Compound & System & Functional & Remark & Result \\
\hline
pristine Ru(0001) & surface Ru atom (bonded to 9 Ru, and to 2 C and Ru of the adsorbate; 0.1 Å above the adsorbate-free surface's top heavy atom) beside intact adsorbed (benzene)(1,3-cyclohexadiene)ruthenium, coverage 0.99 per nm² & PBEsol ΔSCF on r²SCAN+rVV10 geometries & its lab check passed, but had no case like this; partly dissociated, with a bond stretched by over 18%; at best metastable, as a reacted form is lower & core-level Ru 3d5/2 binding energy (from the Fermi level, calibrated to one measured line) 279.78 eV; core-level Ru 3d5/2 binding-energy shift (relative to the substrate's own line) -0.21 eV \\
bare RuAl(110) & surface Ru atom (bonded to H, 6 Al and 4 Ru; level with the adsorbate-free surface's top heavy atom; one of 2 alike) beside reacted Pt(MeCp)Me3 (split into C8H12Pt (on Al and Ru), CH3 (on Al and Ru) and H (on Ru)), coverage 1.00 per nm² & RPBE ΔSCF on r²SCAN+rVV10 geometries & its lab check passed, but had no case like this; its calibration, in a metal, may not carry over; other products may be lower & core-level Ru 3d5/2 binding energy (from the Fermi level, calibrated to one measured line) 278.59 eV \\
am-SiO2 with a surface OH concentration of 4.1 per nm² & Ru atom (in a molecule with no bond to the surface; bonded to 10 C) of intact adsorbed RuCp2, coverage 0.69 per nm² & r²SCAN ΔSCF on r²SCAN+rVV10 geometries & its lab check passed, but had no case like this; one small patch, and a learned potential made the glass; the surface is metastable, as it has a lower form; its calibration, in a metal, may not carry over; less sure for a transition metal in a compound & core-level Ru 3d5/2 binding energy (from the vacuum level of the adsorbate-free surface, calibrated to one measured line) 286.03 eV \\